According to PET-MAD-S 1.6 (machine-learned potential), trigonal TiCdSO$_{6}$ (space group P-31c, #163) has a bulk modulus of 152 GPa.
According to SevenNet-0 (machine-learned potential), triclinic Sb$_{4}$Ta$_{2}$O$_{11}$ (space group P-1, #2) has a bulk modulus of 42 GPa.
According to PET-OMat-S (machine-learned potential), orthorhombic ZnHf$_{3}$O (space group Cmcm, #63) has a bulk modulus of 139 GPa.
At the DFT-PBEsol level, trigonal Al$_{3}$In$_{3}$As$_{2}$Sb$_{4}$ (space group P3m1, #156) shows a bulk modulus of 52 GPa.
At the DFT-PBEsol level, Cd4BeSTe4 (space group R3m) shows a bulk modulus of 46 GPa.
According to DFT-PBEsol, tetragonal In$_{5}$PtHf (space group P4/mmm, #123) has a bulk modulus of 91 GPa.
According to MACE-MPA-0 (machine-learned potential), Sn5GePb4 (space group Cm) has a bulk modulus of 29 GPa.
According to DFT (LDA), hexagonal IrTiGe (space group P-6m2, #187) has a bulk modulus of 222 GPa.
According to DFT-r2SCAN, monoclinic Cr$_{2}$Cu$_{2}$Ca$_{2}$TeS$_{5}$ (space group Pm, #6) has a bulk modulus of 64 GPa.
At the DFT-r2SCAN level, rhombohedral ScB$_{6}$As$_{7}$ (space group R3, #146) shows a bulk modulus of 113 GPa.
At the PET-OMat-S+D3(BJ) (machine-learned potential) level, rhombohedral PdBaCl$_{6}$ (space group R-3m, #166) shows a bulk modulus of 27 GPa.
At the PET-OMAD-S (machine-learned potential) level, SrAg2GeS2Se2 (space group P21212) shows a bulk modulus of 42 GPa.